{"formula": "InGaZnO4 in the amorphous state", "case": "O atom (neighbours Zn at 1.93 Å (which has 4 O), Ga at 1.96 Å (4 O), Zn at 2.01 Å (5 O), In at 2.21 Å (6 O); 2.51 Å from the defect) at interstitial H (charge -1; as H on metal; nearest metals Ga at 1.7 Å, Zn at 1.7 Å, Zn at 2.8 Å, Ga at 3.1 Å and Zn at 3.2 Å)", "xc": "LAK ΔSCF on r2SCAN geometries", "remark": "not checked against measurements; a learned potential made the glass; usually not the lowest form at this charge; without the cell's charged background, about 0.2 eV higher per unit of positive charge", "O 1s XPS binding energy shift vs. the mean over O atoms in the defect-free film [eV]": -0.57}